When strontium replacing gallium (Sr$_\text{Ga}$) in monoclinic Ga$_{2}$O$_{3}$ (charge +2, spin 3/2, on the Ga site with 6 O at a mean 2.00 Å, about Cs symmetry, nucleus: O with 3 Ga at 1.92 to 2.07 Å, 5.18 Å from the atom with the most spin) is calculated with HSE06 (remark: a lower, rearranged state exists; a state with opposed spins is lower; the ground state is unsure), the smallest-magnitude principal value of the ¹⁷O hyperfine tensor is -4.45 MHz, the intermediate-magnitude principal value of the ¹⁷O hyperfine tensor is -4.53 MHz, the ¹⁷O A-tensor eigenvalue of largest magnitude is -74.7 MHz and the core spin-polarisation contribution to A$_{iso}$(¹⁷O) is 20.2 MHz.
When the etch step (*Si)SiI3 + HI(g) → *SiH + SiI4(g) (HI breaking the last Si-Si back bond; once the site has reacted with 2 HI) on Si(111), with one H on each top Si atom (1.15 nm² cell) is calculated with RPBE//r2SCAN+rVV10 (remark: not checked against measurements; may include the relief of strain in an etched pit; other bonds change too), the reaction energy from separated reactants to adsorbed products is -1.17 eV.
When Pd on Ti's site in rutile TiO2 (P42/mnm) (net spin 1 μB at charge -1 and 2 μB at charge -2) is calculated with DD-r2SCAN (remark: depends on the cell's size), the generalized coordinate change ΔQ, charge states -1/-2 is 1.91 amu^½ Å and the max. atomic displacement, -1/-2 is 0.14 Å.
When CH$_{3}$CH(CH$_{3}$)CH$_{3}$ surface species on a NiAl(100) slab with aluminum termination is calculated with rev-vdW-DF2, the d(C–C) in the adsorbate is 1.52 Å.
We ran PBEsol on HSE06 geometries on tungsten replacing hafnium paired with an oxygen vacancy (W$_\text{Hf}$–V$_\text{O}$) in ordered Hf$_{0.5}$Zr$_{0.5}$O$_{2}$ (Pc) (polar orthorhombic phase, Hf and Zr in alternate (001) planes, charge 0, spin 1, on the O site with 2 Hf and 2 Zr at a mean 2.19 Å, about C1 symmetry, nucleus: Zr with 7 O at 2.04 to 2.29 Å, 3.46 Å from the atom with the most spin) and found that its Voronoi atomic spin population ρ is 0.011 electrons.
We ran RPBE on rescaled r2SCAN geometries on C bound to the Si vacancy in WSi$_{2}$ (I4/mmm) (C coordinated by 1 Si and 4 W) (remark: not checked against measurements) and found that its vacancy trapping energy of interstitial carbon neglecting zero-point energy (positive when trapping is favorable) is 2.53 eV and its C–vacancy binding energy (relative to interstitial C, positive for attraction, with r2SCAN ZPE correction) is 2.59 eV.
We ran PBEsol ΔSCF on r2SCAN+rVV10 geometries on an S atom (in ClOS; bonded to O and Cl, and to O of the surface) of reacted SOCl2 (split into ClOS (on Hf and O) and Cl (on Hf)) on clean monoclinic HfO$_{2}$(-111) surface (0.76 nm⁻² coverage) (remark: its lab check passed, but had no case like this; other products may be lower; less sure, as electrons probably drifted into a level that the hole pulls down) and found that its S 2p3/2 core ionization energy (relative to the vacuum level of the surface with no adsorbate, calibrated using one experimental peak) is 172.32 eV.
We ran RPBE ΔSCF on r2SCAN+rVV10 geometries on a Ni atom (bonded to 4 C, and to 3 Ru of the surface) of intact adsorbed NiCp2 on Ru(0001) (clean surface) (0.99 nm⁻² coverage) (remark: its lab check passed, but had no case like this; partly dissociated, with a bond stretched by over 18%; its calibration, in a metal, may not carry over; less sure for a transition metal in a compound) and found that its binding energy of the Ni 2p3/2 photoemission line (zero at the Fermi level, calibrated using one measured line) is 852.55 eV.
We ran r2SCAN+rVV10 on rescaled r2SCAN geometries on interstitial I in Pt (Fm-3m) (most stable site, I taken from I2 gas) (remark: not checked against measurements; run without spin, though r2SCAN would give the crystal moments; the small cell strains the interstitial, raising its energy) and found that its solution energy E$_{sol}$ excluding zero-point energy is 7.47 eV and its solution energy including r2SCAN zero-point energy is 7.50 eV.
When the Cu(111)-mediated cleavage SiH$_{3}$N(C(CH$_{3}$)(NCH(CH$_{3}$)$_{2}$))(CH(CH$_{3}$)$_{2}$)_ads → iPr-amd_ads + SiH$_{3}$_ads (iPr-amd: N,N'-diisopropylacetamidinate) is calculated with RPBE//rev-vdW-DF2 (remark: not checked against measurements; a lower, chelated state may have been missed), the ΔE of reaction with adsorbates at infinite separation is -0.29 eV.
When a freestanding (101)-oriented tetragonal ZrO$_{2}$ (P42/nmc) thin film with a thickness of 6 cation layers (indexed on a 3.6 × 3.6 × 5.2 Å cell, clean, co-doped with 1 Al for Zr and 1 F for O per 45 Å² cell in the second cation layer) is calculated with one-shot HSE06 on r2SCAN+rVV10 orbitals and geometries (remark: not checked against measurements; the k-mesh can miss a band edge), the ionization energy (IE) on the side nearer the dopant atoms is 7.85 eV, the ionisation energy of the far face is 7.89 eV, the dopant-side electron affinity is 2.36 eV, the E$_{vac}$ − E$_{CBM}$ at the far surface is 2.40 eV and the computed band gap (counting any surface states) is 5.5 eV.
We ran r²SCAN on Ar trapped at a vacancy of C in WC (P-6m2) (Ar next to 6 W and 8 C) (remark: rough, from a coarse k-mesh) and found that its defect relaxation volume is 8.9 Å^3.
When the reaction O-H* + SiH3(NiPr2) → O-SiH3* + HNiPr2 (first ligand exchange) on (0001) face of 4H-SiC with one OH bound to each top Si atom (0.98 nm² supercell) is calculated with ωB97M-V//r2SCAN+rVV10 (remark: r2SCAN+rVV10 missed its lab check on barriers; a higher saddle may lie on the way; a lower path may exist; on the hexagonally stacked one of this polytype's two terraces; the by-product is still bonded), the energy barrier of the reverse surface reaction, from adsorbed products is 0.48 eV.
We ran r2SCAN+rVV10 on the reaction Si-C + CH3OH → Si-OCH3 + H-C of one molecule with one Si-C bond in a-SiOCN containing 11 at.% H (Si$_{40}$O$_{40}$N$_{18}$C$_{10}$H$_{14}$ cell) (at one 1.91 Å Si–C bond selected for a low transition-state energy, attacked Si coordinated by 1 O and 3 C, leaving C by 4 Si at 106°, 107° and 122° to that bond) (remark: barely checked against measurements; the glass is a bond-switching model; probably about 0.2 eV too low, to judge by coupled cluster on molecules) and found that its transition-state energy relative to the gas-phase molecule and pristine glass is 1.09 eV and its barrier height from the molecule's lowest-energy configuration adjacent to the bond is 1.72 eV.
We ran PBE0-D3(BJ)/SMD//B3LYP-D4 on the aqueous reaction Ti(OSiH$_{3}$)$_{2}$(OH)-OSiH$_{3}$ + F⁻ (Ti–O cleavage, Ti silicate cluster model) (3 additional explicit water molecules, 1 M etchant, pathway in which the metal first binds the incoming group) (remark: this method missed its lab check; the change with temperature is unreliable; the metal has fewer neighbors than in many solids, so may react far more easily than its film; the metal may hold too few waters; ωB97M-V's barriers on metals are below measured ones; forms with a further bridge, which can be much lower, were left out) and found that its log10 of the Eyring rate constant per bond (s⁻¹) at 80 °C and 1 M etchant is 5.9.
When a Cl atom (in Cl2OW; bonded to W) of reacted WOCl4 (split into Cl2OW (on Rh) and 2 × Cl (on Rh)) on bare Rh(111) (coverage 1.01 per nm²) is calculated with RPBE ΔSCF on r2SCAN+rVV10 geometries (remark: not checked against measurements; other products may be lower), the Cl 2p3/2 BE shift (after adding the work function of the surface without adsorbates, reference: Cl attached to W in WOCl$_{4}$ vapor) is -2.21 eV.
When the transition state of the gas-phase ligand exchange SiH(N(CH3)2)3 + BH3 → SiH2(N(CH3)2)2 + BH2N(CH3)2 (singlet pathway) is calculated with ωB97X-D3(BJ), the unsigned imaginary frequency ν$_{i}$ is 145 cm^-1, the bond length d_Si–B of the additional bond between the two reacting species is 2.39 Å, the Mayer bond order of the additional Si–B bond between the two reactants is 0.23 and the Hirshfeld group charge Q of the atoms originating from the first reactant is 0.15 e.
When Ga on Si's site next to interstitial K in alpha-quartz SiO2 (P3221) (charge +1, spin 1/2, about C1 symmetry, nucleus: Si with 4 O at 1.59 to 1.63 Å, 3.89 Å from the atom with the most spin) is calculated with HSE06 (remark: HSE06, which gave the structure, may spread the hole too far), the Voronoi atomic spin population ρ is 0.001 electrons and the d-orbital spin population in the atom's PAW sphere is 0.001 electrons.
When the band of the rock of CH3 bonded to Ga (the higher in wavenumber of 2 such; 2 modes per cell) at the reacting site before the step O-GaMe2* + H2O → O-GaMe(OH)* + CH4 (earlier: GaMe3 binds at O-H and loses Me as CH4) on a-InGaZnO$_{4}$ terminated by OH at an areal density of 6.9 nm⁻² (1.2 nm² surface cell) is calculated with r2SCAN+rVV10 (remark: such values missed their lab check in r2SCAN+rVV10; one small patch, and a learned potential made the glass), the ω$_{harm}$ (intensity-weighted mean) is 758 cm^-1 and the harmonic frequency of the deuterated isotopologue (D replacing H) is 601 cm^-1.
We ran rev-vdW-DF2//r2SCAN+rVV10 on NO on Ge(100)-(2×1) with each dimer atom capped by a single H (molecularly adsorbed at 0.78 per nm²) (remark: not checked against measurements; at best metastable, as a reacted form is lower in r2SCAN+rVV10) and found that its ΔE$_{ads}$ (negative means binding) is -0.23 eV.
When an isolated Pt atom on the clean (10-10) surface of wurtzite-phase ZnO is calculated with r2SCAN+rVV10 (remark: this method missed its lab check on metal adatoms; the adatom is metastable, as it's lower once it enters or rearranges the surface), the E$_{ads}$ (vs. isolated atom, negative = bound) is -3.090 eV.
We ran HSE06 on r2SCAN geometries on an O atom (bonded to 1 In and 2 Ga at 1.82 to 2.12 Å) in amorphous indium gallium oxide with an atomic In:Ga ratio of 1:5 (sample 5, generated by quenching, no defect introduced) (remark: such values missed their lab check; a learned potential made the glass) and found that its nuclear quadrupole coupling constant C_Q of ¹⁷O is 3.66 MHz.
We ran r2SCAN+rVV10 on the reaction Si-O + CH3OH → Si-OCH3 + H-O of one molecule with one Si-O bond in phosphorus-doped oxide (PSG) with 1 P per 8 Si (Si$_{32}$P$_{4}$O$_{74}$ cell) (attack on Si bonded to 4 O, cleaving one typical 1.61 Å bond to O that bridges 2 Si at 132°) (remark: this method missed its lab check on reaction energies; the glass is a bond-switching model) and found that its overall reaction energy from the free gas molecule and guest-free glass to the product (negative if downhill) is 0.64 eV.
We ran harmonic transition-state theory on RPBE//rev-vdW-DF2 on decomposition of adsorbed (CH3)2NNH2 to adsorbed N(CH3)2 and adsorbed NH2 on Mo(110) with 10.7 preadsorbed F atoms per nm² (1.12 nm² cell) (remark: the layer has a lower arrangement that the search missed; the layer rearranges into a higher form than its reference, and a lower one may exist; any barrier to entering the layer is left out; may be too fast, as any rise to the separated fragments isn't counted) and found that its base-10 logarithm of the reaction probability per incident gas molecule at 300 °C, if not blocked by the layer is -4.2.